Formula  Space group  Case  Theory  Remark  Result
Co2Pt  -  (110) thin film, approximately 7 Å thick, {100} in cubic notation, with rhodium replacing the outermost cobalt  PBEsol+SOC  -  density of states within about 0.2 eV of the Fermi energy 1.462 states/eV per atom; largest on-site spin moment 1.801 μB; maximum on-site orbital magnetic moment (absolute value) 0.068 μB
monoclinic PtTe5(100) surface  P2/m, #10  film 15.3 angstroms in thickness  r2SCAN meta-GGA  doubtful  density of states within about 0.2 eV of the Fermi energy 0.472 states/eV per atom
Cs2BiF6  Fm-3m  (111) surface, 10.7 Å film  DFT (PBEsol)  -  density of states within about 0.2 eV of the Fermi energy 0.544 states/eV per atom
HfMoO4  Cmmm  (100) surface, 6.7 Å film  r²SCAN+rVV10  -  density of states within about 0.2 eV of the Fermi energy 0.259 states/eV per atom; degree of spin polarisation around EF 100 %; largest on-site spin moment 1.163 μB